Rb2ScInO4 (P-3m1) by r2SCAN → enthalpy of formation -2.33 eV atom⁻¹